First-principles data

- monoclinic Cu2ScInW4O16 in C2, No. 5: DFT-r2SCAN (remark: doubtful: it includes the strain energy of another functional's geometry) energy of mixing from CuInW2O8 and CuScW2O8 in the C2/c structure 0.249 meV/atom